First-principles data

H atom elimination from CHFBr upon gas-phase electron capture to leave the CFBr⁻ anion
functional: r²SCAN-D4//ωB97X-D3(BJ)
remark: not checked against measurements
thermochemical threshold energy at 0 K: 1.90 eV

the gas-phase reaction W(OiPr)6 + H2O → W(OH)(OiPr)5 + iPrOH
functional: transition-state theory on ωB97M-V//PBE0-D3(BJ)
remark: not checked against measurements; the barrier from the reactants' complex may be much higher
log10 of the rate per molecule in s⁻¹ under 100 Pa of the co-reactant (200 °C): -8.2
log10 of the rate per molecule in s⁻¹ under 100 Pa of the co-reactant (300 °C): -6.4
log10 of the rate per molecule in s⁻¹ under 100 Pa of the co-reactant (400 °C): -5.1

cleavage of hydrogen from surface-bound CNH, with CN and H both staying adsorbed, on θ-CuAl2(001) terminated by aluminum
functional: RPBE//rev-vdW-DF2
remark: the surface itself rearranges
activation barrier from the adsorbed reactant: 0.98 eV

(001) silicon with a nitrided SiO2 dielectric, O atom (bonded to 2 Si at 1.63 Å with an angle of 162°; 0.9 Å into the Si from the interface) in a stack
functional: r²SCAN ΔSCF on HSE06 geometries
remark: atoms' shifts narrowly missed their lab check; one small model of the interface; includes this model's interface dipole
core-level O 1s binding-energy shift (relative to the mean line inside the amorphous SiO2): -1.20 eV

the aqueous cleavage of the Ge-Si bond of GeH2(OH)-SiH3 (a cluster model of SiGe) by HF, 3 further explicit waters, etchant at 1 mol/L, direct path with no adduct
functional: DLPNO-CCSD(T)/CBS//B3LYP-D4 plus ωB97M-V/SMD solvation
remark: this method missed its lab check; the change with temperature is unreliable; ωB97M-V's barriers for Ge and SiGe are far above those from measured etch rates
log10 of the Eyring rate per bond in s⁻¹ (80 °C, 1 mol/L of etchant): -13.3

TiN (100), bare, reaction MoOCl4 → MoOCl3* + Cl* at a full inhibitor layer of butanal (bound by butanal → C4H7O* + ½ H2; 5.6 per nm²), less one molecule per cell,, 1.78 nm² cell
functional: optB88-vdW//r²SCAN+rVV10
remark: not checked against measurements; other bonds change too
reaction energy (from the separated reactants to the adsorbed products): -2.80 eV

amorphous SiO2 with 4.1 Si-CH3 groups/nm², Zr atom (bonded to 4 Cl, and to 2 O of the surface) of intact adsorbed ZrCl4, coverage 0.69 per nm²
functional: r²SCAN+rVV10
remark: one small patch, and a learned potential made the glass; at best metastable, as a reacted form is lower
shortest bond length Zr-Cl: 2.34 Å
longest bond length Zr-Cl: 2.41 Å
shortest bond length Zr-O (to the surface): 2.39 Å
longest bond length Zr-O (to the surface): 2.45 Å
height above the adsorbate-free surface's top heavy atom: 0.5 Å

tetragonal La7Ni16 (I-42m), r2SCAN structure
functional: r²SCAN + spin-orbit coupling + Boltzmann transport with a constant mean free path
remark: the same calculation in r2SCAN missed its lab check
apparent carrier density from the size of the mean Hall coefficient at 295 K: 1.56 ×10²² cm⁻³
Hall mobility at 295 K per nm of mean free path: 1.21 cm²/(V s)

amorphous In2O3, O atom (bonded to 3 In; 2.40 Å from the defect) at interstitial H (charge +1; as a hydroxyl; nearest metals In at 2.6 Å, In at 2.6 Å, In at 2.8 Å, In at 2.8 Å and In at 3.5 Å)
functional: LAK on r²SCAN geometries
remark: such values missed their lab check; a learned potential made the glass
quadrupole coupling C_Q of ¹⁷O: 3.08 MHz

bare TiN(100) against amorphous SiO2 terminated by 4.1 OH per nm², initial uptake of bis(tert-butylimido)bis(dimethylamido)molybdenum after the inhibitor butylphosphonic acid (100 Pa; a full layer wherever it stays), precursor at 10 Pa
functional: transition-state theory on rev-vdW-DF2//r²SCAN+rVV10 (no better than guessing on published processes)
remark: this method missed its lab check on sticking probabilities; first steps on ideal surfaces, not a film's selectivity; one patch of a glass that a learned potential made; the slab has a lower form; this approach missed its lab check on selectivity; uptake on SiO2 is rough; uptake on TiN(100) is rough
log10 of the uptake rate on TiN(100) over that on SiO2 (150 °C): -114.1
log10 of the uptake rate on TiN(100) over that on SiO2 (250 °C): -92.3
log10 of the uptake rate on TiN(100) over that on SiO2 (350 °C): -77.4

adsorbed CCHCC on Ru(10-11)
functional: optB88-vdW//rev-vdW-DF2
remark: the same calculation in rev-vdW-DF2 missed its lab check
formation energy (against CH4(g) and H2(g)): 4.34 eV

trigonal ditantalum nitride (Ta2N) (P-3m1), random substitution of tantalum by tungsten, 3.0 per 100 lattice sites, or 5% of the Ta sites
functional: PBEsol
density of states at the Fermi level: 0.39 states/(eV atom)

α-silicon nitride (P31c), Hf_Si center, on the 6c site with 4 N neighbours at a mean 1.74 Å
functional: r²SCAN with HSE06 band edges
remark: a further charge may be stable; the carriers may be the host's own; a charge may not be stable
lowest stable charge: -4 e

magnesium- and silicon-codoped wurtzite GaN, with 16.7% and 16.7% of cation sites occupied, respectively, (0001) film at +2% biaxial strain, one quasi-random Ga32Mg8Si8N48 cell
functional: r2SCAN
remark: not checked against measurements
lattice constant a: 3.235 Å
lattice constant c: 5.079 Å

InGaZnO4 (P2/m), Li on Zn's site, Ga and Zn ordered in rows, charge +1, spin 1, about C1 symmetry, nucleus: Ga with 4 O at 1.84 to 1.87 Å, 2.66 Å from the atom with the most spin
functional: PBEsol on HSE06 geometries
quadrupole coupling eQVzz/h of ⁶⁹Ga: 8.28 MHz
net spin on the atom (in its Voronoi cell): -0.002 electrons

native oxide of tungsten, modeled as amorphous WO3 with 4.1 OH per nm², dimethylbis(methylcyclopentadienyl)hafnium adsorbed, 1.46 nm² cell, gas at 10 Pa
functional: transition-state theory on r²SCAN+rVV10
remark: not checked against measurements; one patch of a glass that a learned potential made
log10 of the equilibrium fractional coverage by the intact molecule, ignoring reactions (250 °C): -5.2